When the rhodium silicide Rh2Si [Pnma, No. 62] is calculated with optB88-vdW, the spin magnetic moment of Rh is 0.00 μ_B.
We ran GGA-PBEsol on Heusler Rh2MnGe and found that its spin magnetic moment of Rh is 0.00 μ_B and its spin magnetic moment of Mn is 3.43 μ_B.
We ran LDA on HfRh [Pm-3m] and found that its spin magnetic moment of Rh is 0.00 μ_B.
When full-Heusler Rh2MnSn is calculated with rev-vdW-DF2, the spin magnetic moment of Rh is 0.00 μ_B and the spin magnetic moment of Mn is 3.69 μ_B.
We ran r²SCAN on pyrite-type RhSe2 [Pa-3] and found that its spin magnetic moment of Rh is 0.00 μ_B.
When tetragonal Heusler Rh2FeSn is calculated with r2SCAN0, the spin magnetic moment of Rh is 0.46 μ_B and the spin magnetic moment of Fe is 3.72 μ_B.